{"compound": "AgPuO3", "space_group": "Pnma", "method": "r2SCAN meta-GGA", "sizes of spin moments (with spin-orbit coupling, Pu) [μB]": 2.58, "net spin moment (with spin-orbit coupling) [μB per formula unit]": 2.84}
{"compound": "Na4Ni5O10", "space_group": "P-1", "method": "r2SCAN+U", "net moment [μB per atom]": 0.00}
{"compound": "BaCu3Zn9", "space_group": "C2/m, #12", "method": "r2SCAN meta-GGA", "interband ε2 (3 eV)": 10, "interband ε2 (5 eV)": 4.4}
{"compound": "C16H13NO5S2Se", "space_group": "P2_1, #4", "method": "r2SCAN+rVV10", "electron mass (along a) [m_e]": 3.5, "electron mass (along b) [m_e]": 21}
{"compound": "Ni5Cu", "space_group": "P4/mmm", "method": "r2SCAN meta-GGA", "volume [Å³ per atom]": 10.7}
{"compound": "Y2TaNbGe2", "space_group": "P-4m2, #115", "method": "r2SCAN meta-GGA", "plasma frequency [eV]": 3.35, "rms Fermi velocity [×10⁵ m/s]": 5.51, "resistivity times mean free path [×10⁻¹⁶ Ω m²]": 25.7, "lowest plasma frequency [eV]": 2.02, "highest plasma frequency [eV]": 3.84, "resistivity times mean free path along best axis [×10⁻¹⁶ Ω m²]": 20.2}
{"compound": "Y5Mg4Ga", "space_group": "P4/mmm", "method": "r2SCAN meta-GGA", "unscreened plasma energy of free electrons [eV]": 2.71, "least unscreened plasma energy over polarisations [eV]": 2.23, "lowest plasmon [eV]": 12.01, "plasmonic quality −ε1/ε2 at 633 nm": 0.11, "sunlight absorbed by an opaque piece [%]": 44, "daylight through a 10 nm film [%]": 28}
{"compound": "Zr5Ru4Ir", "space_group": "P4/mmm, #123", "system": "99Ru Mössbauer spectroscopy", "method": "r2SCAN meta-GGA", "mean isomer shift against Ru metal [mm/s]": -0.06}
{"compound": "CuSn3As4", "space_group": "Pmn21", "method": "r2SCAN+rVV10", "states at the Fermi level [per eV per atom]": 0.28}
{"compound": "Ra3MnSn2O9", "space_group": "P-3m1", "method": "r2SCAN+U", "mean electron mass [electron masses]": 0.57}
{"compound": "YAl4", "space_group": "Imma, #74", "method": "r2SCAN meta-GGA", "nearest neighbours (Al–Al) [Å]": 2.62, "nearest neighbours (Y–Al) [Å]": 3.08}
{"compound": "La3Al4", "space_group": "Immm, #71", "method": "r2SCAN meta-GGA", "interband ε2 (0.5 eV)": 53, "interband ε2 (0.75 eV)": 39, "interband ε2 (1 eV)": 31, "interband ε2 (1.25 eV)": 20, "interband ε2 (1.5 eV)": 21, "interband ε2 (2 eV)": 20}
{"compound": "YSeF", "space_group": "P-6m2, #187", "method": "r2SCAN + spin-orbit coupling", "valence split off energy [eV]": 0.40, "valence spin splitting [meV]": 0.00, "conduction spin splitting [meV]": 0.00}
{"compound": "K4BaSi3O9", "space_group": "Ama2", "method": "r2SCAN meta-GGA", "distance to the next valence band [eV]": 0.00}
{"compound": "YRh2P2", "space_group": "P4/nmm, #129", "method": "r2SCAN meta-GGA", "plasma frequency [eV]": 3.56, "rms Fermi velocity [×10⁵ m/s]": 4.18, "resistivity times mean free path [×10⁻¹⁶ Ω m²]": 18.0, "lowest plasma frequency [eV]": 2.83, "highest plasma frequency [eV]": 3.87, "resistivity times mean free path along best axis [×10⁻¹⁶ Ω m²]": 15.5}
{"compound": "ReAlSi", "space_group": "P4/nmm, #129", "method": "r2SCAN + spin-orbit coupling", "valence spin splitting [meV]": 0.00, "valence spin splitting coefficient α [eV Å]": 0.00, "conduction spin splitting [meV]": 0.00, "conduction spin splitting coefficient α [eV Å]": 0.00}